Calculated properties

DFT-r2SCAN gives C_O–F_O in monoclinic HfO2 (space group P21/c) (most favourable atomic arrangement for each defect charge) (remark: the pair may not be bound; the supercell may bias an open shell's anisotropy; not checked against measurements) a gradient of formation energy against tensile biaxial strain, (001) plane, charge +4, p-type limit (EF at VBM) of -61 meV/% and a strain derivative of the defect formation energy under uniaxial tension along [100], charge state +4, Fermi level at the VBM of 78 meV/%. transition-state theory on optB88-vdW//r²SCAN+rVV10 gives the reaction Ru(C6H6)(chd) → Ru(chd)* + C6H6* (Ru(C6H6)(chd) = (benzene)(1,3-cyclohexadiene)ruthenium) at a full inhibitor layer of acetylacetone (enol) (bound by Hacac → C5H7O2* + ½ H2; 2.5 per nm²) on pristine Ru(0001) (1.57 nm² supercell, gas pressure 10 Pa) (remark: not checked against measurements; an upper limit; from a constrained structure, not a true saddle; the final products' energy is unknown; the inhibitors move aside, over an unknown barrier; the true top may be higher; with estimated vibrations) a log10(net TOF / s⁻¹) at 150 °C, without competing reactions of -18.7, a log10(net TOF / s⁻¹) at 250 °C, without competing reactions of -15.5 and a log10(net TOF / s⁻¹) at 350 °C, without competing reactions of -13.3. rev-vdW-DF2//r²SCAN+rVV10 predicts that the reaction [C6H4N3]* + HfCp(NMe2)3 → NMe2* + [C6H4N3]Hf(C5H5)(NMe2)2* (HfCp(NMe2)3 = (cyclopentadienyl)tris(dimethylamido)hafnium) at a full inhibitor layer of benzotriazole (bound by benzotriazole → C6H4N3* + ½ H2; 4.7 per nm²) on pristine Cu(111) (in-plane cell area 1.48 nm²) (remark: not checked against measurements; a structure isn't fully relaxed; a surface atom is drawn up, over an unknown barrier; from a constrained structure, not a true saddle) has an apparent activation energy relative to the separated reactants of 6.32 eV and a reaction barrier from the adsorbed state of 6.88 eV. RPBE ΔSCF on r²SCAN+rVV10 geometries predicts that an N atom (bonded to H and 2 C, and to Si of the surface) of intact adsorbed HNMe2 on clean Si-Co-Si trilayer-terminated CoSi2(111) (coverage 0.91 × 10¹⁴ cm⁻²) (remark: not checked against measurements) has a core-level N 1s binding-energy shift (relative to N bonded to H and 2 C in gaseous HNMe2, after adding the adsorbate-free surface's work function) of 0.98 eV. r²SCAN+rVV10 gives Gd-doped polar orthorhombic Hf0.5Zr0.5O2 (Pca2₁) with Gd on 12.5% of cation sites and charge-compensating vacancies on 3.12% of O sites ((001) film, +2% biaxial strain, one Hf14Zr14Gd4O62 SQS) an effective coordination number of oxygen of 3.3 and a d_mean(O), bond length of 2.156 Å. r²SCAN-D4/SMD//B3LYP-D4 with no outer waters predicts that the aqueous ligand substitution [NbOF(OH)3(H2O)]⁻ + HF → [NbOF2(OH)2(H2O)]⁻ + H2O (remark: not checked against measurements, and ωB97M-V/SMD's mean absolute error on binding constants is 8.1 log units) has a log Keq at 25 °C of 10.0. r²SCAN+rVV10 predicts that ZrO2 with molybdenum on 6.25% of its cation sites and charge-compensating vacancies on 3.12% of its cation sites, in the polar orthorhombic Pca2_1 phase (zero external stress, one special quasi-random Zr29Mo2O64 cell, domain-wall-free switching with interchange of the spacer and polar layers) (remark: not checked against measurements) has a ΔE between final and initial polarization states, E_final − E_initial, with dopants kept on their original sites of 9.8 meV per formula unit and a c-axis spontaneous polarization, half the polarization change on switching of 55.7 μC/cm². r²SCAN+rVV10 predicts that a freestanding (0001)-oriented film of wurtzite ZnO (P63mc, 6 cation layers thick) (2×2 slab model with a 36 Å² cross section, F⁻/H⁺ added to the positive/negative side, 2 per side) (remark: not checked against measurements) has a diagonal component of the surface stress tensor along the 6.46 Å cell edge (tension positive) of 1.05 N/m, a tension-positive surface stress at right angles to the cell's 6.46 Å side of 0.94 N/m and an absolute off-diagonal component of the surface stress tensor, with one axis along the 6.46 Å cell edge of 0.08 N/m. rev-vdW-DF2 predicts that the band of the Ge-H stretch of GeH2 bonded to two Si (the higher in wavenumber of 2 such; one mode per cell) at the reacting site before the step Cl* + H* → HCl(g) (with one atom from each of two neighbouring top atoms that aren't dimerised (SiH-Cl and GeH-H); each site atom also has an outer H) on Si(001)-2×1 with adsorbed H on all spectator sites (2.4 nm² per periodic cell) has a harmonic vibrational wavenumber ν̃ of 2074 cm⁻¹. scalar-relativistic MP2 predicts that the C + Se system (two neutral atoms in free space) (vs. Ecm, classical scattering on the repulsive part of V(r), lowest state found) (remark: not checked against measurements) has a MTCS at 100 eV of 2.35 Å², a MTCS at 300 eV of 1.31 Å², a MTCS at 1000 eV of 0.594 Å² and a MTCS at 3000 eV of 0.250 Å². r²SCAN+rVV10 predicts that Ti(NMe2)4 adsorbed on bare cubic TaN(100), distorted (adsorbed without dissociation, 0.65/nm²) (remark: partly dissociated, with a bond stretched by over 18%; the thin slab distorts; the surface is metastable, as it has a lower form) has an E_def(surface) of 0.82 eV, an adsorbate deformation energy of 3.53 eV, an E_int between the deformed adsorbate and surface of -8.43 eV and an E_ads,nl (nonlocal dispersion part of the adsorption energy) of -1.26 eV. rev-vdW-DF2//r²SCAN+rVV10 predicts that HF on 1 ML OH-capped 4H-SiC(0001) (one OH atop each top Si) (adsorbed without dissociation, 1.02/nm²) (remark: not checked against measurements; an idealized termination) has an adsorption energy E_ads (negative = exothermic) of -0.48 eV. r²SCAN+rVV10 gives the band of the antisymmetric Si-O stretch of O bonded to two Si (one mode per cell) at the reacting site before the step O-SiH2I* + H2O → O-SiH2(OH)* + HI (earlier: SiH2I2 binds at O-H and loses I as HI) on (101) surface of α-cristobalite SiO2 with 4.9 Q³ silanols/nm² (1.6 nm² per periodic cell) a ⟨d⟩ of the stretching bonds of 1.611 Å and a longitudinal interatomic force constant (Cartesian IFC) of the bond of 28.0 eV/Å². CCSD(T)//PBE0-D3(BJ) gives the gas-phase reaction SiBrCl3 → SiBrCl2 + Cl (remark: not checked against measurements) a molar reaction enthalpy at 298 K of 446.6 kJ mol⁻¹. PBE0-D3(BJ)//ωB97X-D3(BJ) gives dissociative ionization of gaseous PH2(SH) to PH2⁺ + SH + 2e⁻ by electron impact (remark: not checked against measurements) an Eth (thermochemical, 0 K) of 12.79 eV. r²SCAN+rVV10 predicts that a shorted capacitor of wurtzite Al0.67Sc0.33N (0001) between Co-ended CoAl(001) electrodes (8 cation planes thick, ordered alloy with zigzag chains of the rarer cation, CsCl-type CoAl strained to fit the film, abrupt single-domain model, at the interface that the polarization points away from) (remark: not checked against measurements) has a d_int (last cation plane of the film to first plane of the electrode) of 2.25 Å, a buckling Δz of the first electrode plane of 0.13 Å, a Bader charge summed over the near half of the electrode, per interface area of 1.74 e/nm², an average Bader charge of the film's outermost N atoms of -1.96 e and a height of the film's outermost N atom relative to its last cation plane of 0.68 Å. r²SCAN+rVV10 gives wurtzite GaN doped with 33.3% Sc on the cation sites ((0001) film, -2% biaxial strain, one Ga32Sc16N48 SQS) (remark: not checked against measurements) a thickness-extensional coupling factor squared, k_t² of 3.8 %. DFT-PBEsol predicts that S migration by the interstitial mechanism in β-Si3N4 (space group P63/m) (path: the lowest for long-range travel along one line, charge -2) (remark: not checked against measurements) has an Em of 0.10 eV. LDA + Kubo-Greenwood on PBEsol geometries predicts that randomly distributed Al_Mo substitutional defects in cubic Mo3Al intermetallic (space group Pm-3n) (concentration 16% on the molybdenum sublattice, 12.0 per 100 sites overall, frozen ions, orientationally averaged) (remark: not checked against measurements) has a residual resistivity ρ0 of 147 μΩ·cm and a ρ_res/c (c = defect concentration) of 12 μΩ cm per % of sites. transition-state theory on HSE06-D3(BJ)//r²SCAN+rVV10 gives the reaction N-H* + Ru(tmm)(CO)3 → N-Ru(CO)3(tmm·H)* (Ru(tmm)(CO)3 = tricarbonyl(trimethylenemethane)ruthenium) on amorphous Si2N2O (1.7 NH2/nm², 3.4 OH/nm², 3.4 NH/nm²) (1.18 nm² supercell, gas pressure 10 Pa) (remark: r2SCAN+rVV10 missed its lab check on sticking probabilities; a lower path may exist; its edge-sharing tetrahedra may be unusually reactive; one patch of a glass that a learned potential made; the product can fall back, so it assumes a further step that takes 1 s; the slab has a lower form; with estimated vibrations) a log10(net TOF / s⁻¹) at 150 °C, without competing reactions of -17.4, a log10(net TOF / s⁻¹) at 250 °C, without competing reactions of -16.7, a log10(net TOF / s⁻¹) at 350 °C, without competing reactions of -16.3 and a log10(net TOF / s⁻¹) at 450 °C, without competing reactions of -15.9. transition-state theory on r²SCAN+rVV10 (no better than guessing on published processes) predicts that the initial uptake of tricarbonyl(cycloheptatriene)molybdenum after the inhibitor 3-hexyne (100 Pa; a full layer wherever it stays) on bare Mo(110) versus amorphous Si3N4 with surface densities of 4.3 nm⁻² NH2 and 4.3 nm⁻² NH (10 Pa precursor partial pressure) (remark: this method missed its lab check on sticking probabilities; first steps on ideal surfaces, not a film's selectivity; one patch of a glass that a learned potential made; the slab has a lower form; this approach missed its lab check on selectivity; uptake on Mo(110) is rough) has a lg of the substrate-to-substrate uptake rate ratio, Mo(110) divided by Si3N4, T = 150 °C of -11.8, a lg of the substrate-to-substrate uptake rate ratio, Mo(110) divided by Si3N4, T = 250 °C of -10.1 and a lg of the substrate-to-substrate uptake rate ratio, Mo(110) divided by Si3N4, T = 350 °C of -8.9. ωB97M-V//ωB97X-D3(BJ) gives gaseous AsH2(NHtBu) (name: (tert-butylamino)arsine) (remark: the ion is at best metastable) an energy of the optimised cation relative to the vertically ionised molecule of -0.77 eV. r²SCAN+rVV10 predicts that Sc-doped polar orthorhombic Hf0.5Zr0.5O2 (Pca2₁) with Sc on 6.25% of cation sites and charge-compensating vacancies on 1.56% of O sites (ε = -1% (biaxial), (001) film, Hf15Zr15Sc2O63 SQS supercell, uniform P reversal, spacer and polar layers trading places) has a V‡ per cation site of 33.04 Å3 and a calculated band gap (at the transition state) of 4.29 eV. ωB97M-V//ωB97X-D3(BJ) gives the gas-phase dissociative ionization e⁻ + CBr2I → CBr2⁺ + I + 2 e⁻ (remark: not checked against measurements) an Eth (thermochemical, 0 K) of 10.45 eV. PBE0-D3(BJ) gives gaseous BMe2(NEt2) an electric dipole moment of 1.31 D, a highest occupied molecular orbital eigenvalue, ε_HOMO of -6.83 eV, a calculated HOMO–LUMO gap of 6.63 eV, an E_ZPVE of 573.0 kJ mol⁻¹, a molar entropy under standard conditions of pressure, 298 K of 427 J/(mol K) and a strongest infrared absorption peak, harmonic wavenumber of 1533 cm⁻¹. r²SCAN+rVV10 gives the reaction Si-O + H2 → Si-H + H-O of one molecule with one Si-O bond in B/P co-doped amorphous silica (3 B and 2 P per 14 Si, Si28B6P4O75 supercell) (in the final state, for one site chosen for a low-lying TS (bond length 1.61 Å, attacked Si neighbors: 4 O, leaving O neighbors: 2 Si, Si–O–Si angle: 149°)) (remark: the glass is a bond-switching model) a Si(attacked)–O(leaving) distance of 3.17 Å, a distance from the molecule-derived attacking H to the attacked Si site of 1.45 Å, a distance between the attacking H of the molecule and the transferred H of 2.07 Å and a r(leaving O···transferred H) of 1.00 Å. PBE0-D3(BJ)/SMD//B3LYP-D4 gives the Sn–O bond-breaking reaction of HF with the Sn(OH)3-OSn(OH)2CH3 cluster (Sn-oxo photoresist model) in water (3 extra explicit H2O, [etchant] = 1 M, incoming ligand coordinates to the metal first) (remark: this method missed its lab check; in ωB97M-V/SMD it lies below a neighboring minimum, so is no barrier from that side; includes the metal's uptake of water; the metal may hold too few waters; forms with a further bridge, which can be much lower, were left out) a ΔG(TS3, Sn–O cleavage) vs. separated reactants at 25 °C of -26.5 kJ mol⁻¹. LAK on r²SCAN geometries gives an O atom (bonded to 2 In, 1 Ga and 1 Zn; 3.18 Å from the defect) at an O vacancy (charge +2; the missing O was bonded to 1 In, 1 Ga and 1 Zn; nearest metals Zn at 2.3 Å, Zn at 2.8 Å, Ga at 3.0 Å, Ga at 3.0 Å and In at 3.2 Å) in amorphous InGaZnO4 (cooled at 3 K/ps) (remark: such values missed their lab check; a learned potential made the glass) a ¹⁷O C_Q of -2.31 MHz. DFT-HSE06 predicts that Cr_B in zinc-blende BP (q = +1, 2 unpaired spins) (remark: from a small supercell, whose images affect the defect strongly) has an isotropic on-site force constant of Cr of 18.9 eV/Å². r²SCAN+rVV10//rev-vdW-DF2 gives the SiH2CH3* ⟶ SiHCH3* + H* dissociation on the mixed Ru/Si-terminated (110) facet of RuSi (CsCl type) (remark: the same calculation in rev-vdW-DF2 missed its lab check) an activation energy (Ea) relative to the adsorbed reactant state of 0.54 eV. LC-ωPBE-D3(BJ)/SMD//B3LYP-D4 predicts that the aqueous oxidation of the Ge-H bond of GeH(GeH3)F-H (a cluster model of germanium) by peracetic acid (3 further explicit waters, etchant at 1 mol/L, an alternative to the lowest path found, one-step oxidation) (remark: this method missed its lab check; ωB97M-V's barriers for Ge and SiGe are far above those from measured etch rates) has a Gibbs free energy barrier at 25 °C (largest rise from the reactants or any preceding minimum) of 161.6 kJ mol⁻¹. DFT-HSE06 gives N_i in alpha-Al2O3 (μi = μi(pure element) for every species) (remark: a lower state may be missing; not checked against measurements) a defect formation energy at mid-gap of 7.12 eV, a stable charge state q at midgap EF of -1 e, an E_form at the VBM (q = +3) of 0.11 eV, an E_form at the VBM (q = 0) of 7.33 eV and an E_form at the VBM (q = -1) of 11.17 eV.